Simulation summary

r2SCAN on HSE06 geometries gives an interstitial H atom next to substitutional Ca on the Al site in α-Al2O3 (charge +1, spin 1/2, about C1 symmetry, nucleus: O with 4 Al at 1.86 to 1.99 Å, 2.58 Å from the atom with the most spin) a nuclear quadrupole coupling constant of ¹⁷O of 1.87 MHz and a net spin within the atom's Voronoi cell of 0.040 electrons.
DD-PBE0 on HSE06 geometries gives N on O's site next to Si on Zr's site in monoclinic ZrO2 in P21/c (charge +2, spin 1/2, on the O site with 3 Zr at a mean 2.09 Å, about C1 symmetry, nucleus: O with 3 Zr at 2.05 to 2.15 Å, 2.69 Å from the atom with the most spin) (remark: the sign means little, as η is near 1) a nuclear quadrupole coupling constant of ¹⁷O of 0.85 MHz.
hybrid DFT (HSE06) predicts that substitutional La on the Hf site next to substitutional La on the Hf site in m-HfO2 (charge -1, spin 1/2, about C1 symmetry, nucleus: O with 2 Hf at 2.08 to 2.12 Å and 2 La at 2.38 to 2.39 Å, 2.52 Å from the atom with the most spin) (remark: this charge is never the stable one; the sign means little, as η is near 1) has a nuclear quadrupole coupling constant of ¹⁷O of 1.20 MHz and an asymmetry parameter of the electric-field-gradient (EFG) tensor of 0.98.
r2SCAN on HSE06 geometries gives substitutional Y on the Hf site next to substitutional C on the O site in ordered Hf0.5Zr0.5O2 in Pc, monoclinic (polar orthorhombic phase, Hf and Zr in alternate (001) planes, charge 0, spin 1/2, on the O site with 2 Hf and 2 Zr at a mean 2.19 Å, about C1 symmetry, nucleus: O with 2 Zr at 2.10 to 2.17 Å, 1 Hf at 2.18 Å and 1 Y at 2.23 Å, 2.89 Å from the atom with the most spin) (remark: this charge is never the stable one) a nuclear quadrupole coupling constant of ¹⁷O of -1.45 MHz and a net spin within the atom's Voronoi cell of 0.015 electrons.
r2SCAN on HSE06 geometries gives Ta on Ga's site in beta-Ga2O3 in C2/m (charge +1, spin 1/2, on the Ga site with 6 O at a mean 2.00 Å, about Cs symmetry, nucleus: O with 2 Ga at 1.85 to 1.97 Å and 1 Ta at 2.01 Å, 2.01 Å from the atom with the most spin, mean of 2 alike) (remark: sensitive to the k-mesh; the sign means little, as η is near 1) a nuclear quadrupole coupling constant of ¹⁷O of -3.08 MHz.
r2SCAN on HSE06 geometries gives substitutional N on the O site next to substitutional N on the O site in cubic Y2O3 in Ia-3, cubic (charge +2, spin 1, about C2 symmetry, nucleus: O with 4 Y at 2.28 to 2.32 Å, 2.92 Å from the atom with the most spin, mean of 2 alike) a nuclear quadrupole coupling constant of ¹⁷O of -0.97 MHz and a net spin within the atom's Voronoi cell of 0.017 electrons.